Computed values

compound; symmetry; system; theory; remark; result; experimental value
Cu2 K1 Nb1 Se4; Pm; Ni_{Cu} (site 2 of 2), on 1 of 8 sublattice sites; mBEEF; -; "total spin magnetic moment of the cell 0.998 μB; largest local spin magnetic moment μ_spin 0.886 μB"; -
Ir1 Nb3; Pm-3n; Lu_{Nb}, dopant: Lu, 4.17%; r2SCAN; -; N(E) within ~0.4 eV of EF 0.646 states/eV per atom; -
In1 Se4 Sn2; I-42d; neutral V_{In}, 28 atoms per supercell, pure elements as reference; vdW-DF2; doubtful: it includes the strain energy of another functional's geometry; E_f 1.15 eV; -
HfTe3; P21/m; Zr substituting for Hf, 1 in 8; HSE06+D3(BJ); -; energy of substitution -0.36 eV; -
cubic SrTiO3; -; Er_{Sr}, on 1 of 8 sublattice sites; PBEsol; doubtful: the cell's symmetry or starting geometry may have kept it from a lower structure; energy of substitution -0.05 eV; -
Nb1 Se8 Ta2 W1; Pmm2; N_{Se} (next to 1 Ta and 2 W), on 1 of 16 sublattice sites; r2SCAN-L; -; N(E) within ~0.4 eV of EF 0.530 states/eV per atom; -
RhNiCu2; C2/m; (010) surface, 3.8 Å film; BLYP; doubtful: it includes the strain energy of another functional's geometry; surface energy γ 1.55 J/m^2; -
CuAsO4; I-4; neutral H interstitial, 24-atom cell; SCAN+rVV10; -; calculated electronic gap between occupied and empty levels 0.629 eV; -
Ag1 Cu1 Ga2 Se1 Te3; P1; -; HSE06; -; volume 27.8 Å3/atom; -
Cl6 Nb1 Rb2; Fm-3m; S_{Cl}, on 1 of 24 sublattice sites; SOGGA; doubtful: it includes the strain energy of another functional's geometry; energy of substitution 0.70 eV; -
Br5 Cs3 Li2; Cm; Se_{Br} (3-fold site), on 1 of 15 sublattice sites; MACE-MPA-0 (machine-learned potential); -; energy of substitution 2.25 eV; -
Cd1 Cu2 S4 Si1; Pmn2_1; Hg_{Cd}, on 1 of 4 sublattice sites; HSE06; -; "calculated maximum gap around the Fermi energy 2.091 eV; calculated electronic gap between occupied and empty levels 2.091 eV"; undoped Cd1 Cu2 S4 Si1 (orthorhombic, Pmn21): band gap = 2.45 eV
Nb5 Ru1; P4/mmm; -; PBEsol; without LO-TO splitting; highest Γ-point phonon frequency 250 cm^-1; -
Mo1 Ni2 Ti3; P4/mmm; neutral V_{Ti} (next to 8 Ni and 6 Ti), 24 atoms per supercell, pure elements as reference; r2SCAN; -; E_f 2.38 eV; -
SiAsS; P-1; -; r2SCAN+D3(BJ); -; calculated min. direct gap 2.079 eV; -
Cr3Si-type Nb3Rh; -; -; r2SCAN-L; -; N(E) within ~0.4 eV of EF 0.904 states/eV per atom; -